CaNi2(PO4)2 (R-3) by r²SCAN+U -> unsigned quadrupole coupling constant (QCC) of Ni 0.652 MHz, maximum nickel nuclear quadrupole resonance (NQR) frequency 0.326 MHz, Vzz(P) -3.44 ×10²¹ V/m², asymmetry parameter η of the P EFG tensor 0.00
Ca2Ni2GaC (Immm) by r²SCAN -> unsigned quadrupole coupling constant (QCC) of Ni 15.2 MHz, maximum nickel nuclear quadrupole resonance (NQR) frequency 7.67 MHz, Vzz(Ga) -13.5 ×10²¹ V/m², asymmetry parameter η of the Ga EFG tensor 0.82, unsigned quadrupole coupling constant (QCC) of Ga 56.0 MHz, maximum gallium nuclear quadrupole resonance (NQR) frequency 31.0 MHz
InICl2 (C2/m) by r²SCAN+rVV10 -> unsigned quadrupole coupling constant (QCC) of I 791 MHz, maximum iodine nuclear quadrupole resonance (NQR) frequency 232 MHz, Vzz(Cl) -12.1 ×10²¹ V/m², asymmetry parameter η of the Cl EFG tensor 0.52, unsigned quadrupole coupling constant (QCC) of Cl 23.8 MHz, maximum chlorine nuclear quadrupole resonance (NQR) frequency 12.4 MHz
La3ScGe2 (Immm) by r²SCAN -> unsigned quadrupole coupling constant (QCC) of Ge 19.5 MHz, maximum germanium nuclear quadrupole resonance (NQR) frequency 3.25 MHz